Compound, Symmetry, System, Theory, Result
Cr₄V₃, R3̄, "Ta on the vanadium site, substitution level 1/12", r²SCAN+SOC, "near-Fermi-level density of states (DOS, window half-width ≈ 0.4 eV) 0.857 states/eV per atom"
La2BiO2, I4/mmm, "Nb substituting for La, 10% Nb", MGGAC, "near-Fermi-level density of states (DOS, window half-width ≈ 0.4 eV) 0.284 states/eV per atom"
SnIn₄Mg₇, P3̄m1, "neutral Mg-on-In antisite (site 1 of 2), 48-atom simulation cell", PBEsol, "near-Fermi-level density of states (DOS, window half-width ≈ 0.4 eV) 0.347 states/eV per atom"
Pd₂AsTe, P2₁/c, -, r2SCAN, "near-Fermi-level density of states (DOS, window half-width ≈ 0.4 eV) 0.457 states/eV per atom"
NiPd₃Ge₄, Pm, "neutral Pd-on-Ni antisite, 32-atom simulation cell", HSE06, "near-Fermi-level density of states (DOS, window half-width ≈ 0.4 eV) 0.231 states/eV per atom"
GaRuZrSc, P4mm, "Ti on the Sc site, substitution level 1/8", r2SCAN, "near-Fermi-level density of states (DOS, window half-width ≈ 0.4 eV) 0.406 states/eV per atom"
GaCo₂Zr₅, I4/mcm, -, r2SCAN, "near-Fermi-level density of states (DOS, window half-width ≈ 0.4 eV) 0.995 states/eV per atom"
Ga₆RhSr, P4/mmm, "neutral Rh vacancy, 32-atom simulation cell", PBEsol, "near-Fermi-level density of states (DOS, window half-width ≈ 0.4 eV) 0.335 states/eV per atom"
SnTi₃, Pm3̄m, "Ge on the Sn site, substitution level 1/8", rVV10+SOC, "near-Fermi-level density of states (DOS, window half-width ≈ 0.4 eV) 1.490 states/eV per atom"
Ir₂WMoZr₂Hf₂, P4̄m2, -, r²SCAN-L, "near-Fermi-level density of states (DOS, window half-width ≈ 0.4 eV) 0.832 states/eV per atom; mixing enthalpy with respect to F4̄3m HfZrMoIr and F4̄3m HfZrWIr 0.439 meV/atom"
Ni₃Si₄, P1̄, "neutral Si vacancy (6-fold site), 35-atom simulation cell", LDA, "near-Fermi-level density of states (DOS, window half-width ≈ 0.4 eV) 0.374 states/eV per atom"
ZnCo₄Si₃, R3, "neutral Zn-on-Co antisite (next to 6 Co, 5 Si and 2 Zn), 32-atom simulation cell", r2SCAN, "near-Fermi-level density of states (DOS, window half-width ≈ 0.4 eV) 0.279 states/eV per atom; spin polarization ratio near the Fermi energy -22.22 %; total magnetic moment per cell 7.001 μB; maximum spin magnetic moment on a single atom 0.818 μB"
In₄SbSe₃, I4/mmm, "neutral In vacancy (next to 2 Sb and 4 Se), 32-atom simulation cell", HSE06, "near-Fermi-level density of states (DOS, window half-width ≈ 0.4 eV) 0.264 states/eV per atom"
Ti3Ta2NbRu6, I4/mmm, -, HSE03, "near-Fermi-level density of states (DOS, window half-width ≈ 0.4 eV) 0.809 states/eV per atom"
TiWP2, P-3m1, "Zr substituting for W, 1 in 9", PBEsol, "near-Fermi-level density of states (DOS, window half-width ≈ 0.4 eV) 0.484 states/eV per atom"
Pd5HgAs, P4/mmm, "neutral Hg-on-Pd antisite (11-fold site), 28-atom cell", r²SCAN+D3(BJ)-ATM, "near-Fermi-level density of states (DOS, window half-width ≈ 0.4 eV) 0.284 states/eV per atom"
AuPd₃La₂P₄, P4̄m2, -, r²SCAN+SOC, "near-Fermi-level density of states (DOS, window half-width ≈ 0.4 eV) 0.326 states/eV per atom"
Ba₂Zn₂SiSn, P6̄m2, -, GAM, "near-Fermi-level density of states (DOS, window half-width ≈ 0.4 eV) 0.415 states/eV per atom"
rocksalt scandium mononitride, -, -, LDA, "near-Fermi-level density of states (DOS, window half-width ≈ 0.4 eV) 0.045 states/eV per atom"
Au₂W, Cmcm, -, mBEEF, "near-Fermi-level density of states (DOS, window half-width ≈ 0.4 eV) 0.719 states/eV per atom"
WTiO₅, Pmm2, -, PBEsol, "near-Fermi-level density of states (DOS, window half-width ≈ 0.4 eV) 0.119 states/eV per atom"
C11b AlCr₂, I4/mmm, "Ni on the Cr site, substitution level 1/18", HSE06, "near-Fermi-level density of states (DOS, window half-width ≈ 0.4 eV) 0.402 states/eV per atom"
Fe2Pt, Fd-3m, "Ag substituting for Pt, 1 in 8", PBEsol, "near-Fermi-level density of states (DOS, window half-width ≈ 0.4 eV) 0.883 states/eV per atom; spin polarization ratio near the Fermi energy -7.22 %; total magnetic moment per cell 39.14 μB; maximum spin magnetic moment on a single atom 2.255 μB"
Sn₂Ta, I4/mcm, -, SOGGA, "near-Fermi-level density of states (DOS, window half-width ≈ 0.4 eV) 0.561 states/eV per atom"
Zn₃Pd₅Sr₄, P6̄m2, -, PBEsol, "near-Fermi-level density of states (DOS, window half-width ≈ 0.4 eV) 0.373 states/eV per atom"
Ba2ZnAgPb2, C2/m, -, PBEsol, "near-Fermi-level density of states (DOS, window half-width ≈ 0.4 eV) 0.708 states/eV per atom; mixing enthalpy with respect to P63/mmc BaZnPb and P63/mmc BaAgPb -8.478 meV/atom"
Ru₈GeSi₇, P4/mmm, "neutral Si vacancy (site 5 of 5), 32-atom simulation cell", r2SCAN, "near-Fermi-level density of states (DOS, window half-width ≈ 0.4 eV) 0.248 states/eV per atom"
HfZr6In, P-6m2, -, HSE06, "near-Fermi-level density of states (DOS, window half-width ≈ 0.4 eV) 0.614 states/eV per atom"
Ga₂AsSb, P2₁, -, r2SCAN, "near-Fermi-level density of states (DOS, window half-width ≈ 0.4 eV) 0.363 states/eV per atom"
In₂Cu₉Zr, R3̄m, "neutral In-on-Cu antisite (site 3 of 3), 36-atom simulation cell", PBEsol, "near-Fermi-level density of states (DOS, window half-width ≈ 0.4 eV) 0.409 states/eV per atom"
Zn₂Si, Fm3̄m, -, TM, "near-Fermi-level density of states (DOS, window half-width ≈ 0.4 eV) 0.245 states/eV per atom"
GaZn₃Ni₃, R3̄m, "Hg on the Ga site, substitution level 1/4", r²SCAN+SOC, "near-Fermi-level density of states (DOS, window half-width ≈ 0.4 eV) 0.426 states/eV per atom"